With r2SCAN on r2SCAN+rVV10 geometries, we obtain for intact adsorbed PH3 on clean (-111)-oriented monoclinic ZrO2 surface (coverage 0.75 per nm²) a vacuum-level shift upon adsorption (vs. the adsorbate-free surface) of -0.45 eV. With r2SCAN on r2SCAN+rVV10 geometries, we obtain for the adsorbed product of the step O-H* + NiCp2 → O-Ni(C5H5)* + CpH on α-cristobalite SiO2(101) with 4.9 single silanols per nm² (coverage 0.61 per nm²) (remark: the product may have lower forms) a vacuum-level shift upon adsorption (vs. the adsorbate-free surface) of -0.48 eV. With r2SCAN on r2SCAN+rVV10 geometries, we obtain for intact adsorbed BCl3 on hydroxylated monoclinic HfO2(001), with 7.6 bridging OH per nm² (coverage 0.95 per nm²) a vacuum-level shift upon adsorption (vs. the adsorbate-free surface) of 0.65 eV. With r2SCAN on r2SCAN+rVV10 geometries, we obtain for the adsorbed product of the step OH* + AcOH → OAc* + H2O on hydroxylated bixbyite In2O3(111) substrate with 3.4 × 10¹⁴ bridging OH groups/cm² (coverage 0.56 per nm²) (remark: the product may have lower forms) a vacuum-level shift upon adsorption (vs. the adsorbate-free surface) of 0.04 eV. With r2SCAN on r2SCAN+rVV10 geometries, we obtain for intact adsorbed ZrCp(NMe2)3 on 2×1-reconstructed Si(100) slab with both atoms of every dimer singly F-terminated (coverage 0.85 per nm²) (remark: at best metastable, as a reacted form is lower) a vacuum-level shift upon adsorption (vs. the adsorbate-free surface) of -1.63 eV. With r2SCAN on r2SCAN+rVV10 geometries, we obtain for the adsorbed product of the step Zr(NMe2)4 → Zr(NMe2)3* + NMe2* on pristine p(2×2)-reconstructed Ge(100) with buckled dimers (coverage 0.78 per nm²) (remark: the product may have lower forms) a vacuum-level shift upon adsorption (vs. the adsorbate-free surface) of -1.28 eV. Calculations on reacted ZnEt2 (split into C2H5Zn (on Ga and O) and C2H5 (on Ga)) on clean β-Ga2O3(010) surface (coverage 0.73 per nm²) with r2SCAN on r2SCAN+rVV10 geometries (remark: the surface is metastable, as it has a lower form; other products may be lower) yield a vacuum-level shift upon adsorption (vs. the adsorbate-free surface) of -0.86 eV. With r2SCAN on r2SCAN+rVV10 geometries, we obtain for intact adsorbed CHF3 on clean β-Si3N4(0001) surface (coverage 0.67 per nm²) (remark: the surface is metastable, as it has a lower form; at best metastable, as a reacted form is lower) a vacuum-level shift upon adsorption (vs. the adsorbate-free surface) of -0.41 eV. With r2SCAN on r2SCAN+rVV10 geometries, we obtain for reacted ClF3 (split into Cl (on Si) and 3 × F (on Si)) on Si0.5Ge0.5(100) with OH and H coadsorbed at the Si and Ge sites, respectively, of every dimer, on alternate sides of the row (coverage 0.82 per nm²) (remark: one random arrangement of the alloy; other products may be lower) a vacuum-level shift upon adsorption (vs. the adsorbate-free surface) of 0.24 eV.